Simulation summary

r²SCAN predicts that Au4 Si2 Sn2 Y3 (space group Immm, No. 71) has a Sn 5p PDOS per atom integrated over occupied states of 3.2, a centre of gravity of the occupied Sn 5p states with respect to the Fermi energy of -3.35 eV, a Si 3p PDOS per atom integrated over occupied states of 3.1 and a centre of gravity of the occupied Si 3p states with respect to the Fermi energy of -3.71 eV.
r²SCAN predicts that CrGeON (space group Pmc21) has an average Bader volume of Cr of 14.2 Å3, an average Bader volume of Ge of 8.6 Å3, an average Bader volume of O of 11.8 Å3 and an average Bader volume of N of 13.3 Å3.
r2SCAN+U predicts that Cd2 Mn1 O8 P2 (space group P-1, No. 2) has an electron band mass of 0.44 m_e.
r²SCAN gives Ca2 Ga3 Ge1 (space group Cm, No. 8) a real permittivity ε′ at 633 nm of 2.5 and an imaginary part of the dielectric function at 633 nm of 19.